Calculated properties

With DD-PBE0 on HSE06 geometries, we obtain for a phosphorus-for-silicon substitution neighboring a beryllium-for-silicon substitution in 4H-CSi (4H polytype, charge 0, spin 1/2, on the hexagonal site of Si and the quasi-cubic site of Si, about C1 symmetry, nucleus: C with 1 Be at 1.81 Å and 3 Si at 1.84 to 1.86 Å, 3.2 Å from the atom with the most spin) an isotropic ¹³C hyperfine coupling constant of 9.85 MHz, a dipolar ¹³C hyperfine coupling constant T (A∥ = a_iso + 2T) of 6.47 MHz and a Voronoi atomic spin population ρ of 0.058 electrons.